{"compound": "monoclinic hafnia", "space_group": "P2_1/c", "system": "vacancy-niobium pair (V_O–Nb_Hf), 4-fold Hf-coordinated O site, mean distance 2.20 Å, total magnetic moment 2 μB for q = -1 and 1 μB for q = -2", "method": "DFT-HSE06", "remark": "the host also self-traps holes; such energies were too low in their lab check", "vertical emission energy for radiative capture of a hole by the defect in charge state -2 [eV]": 4.55}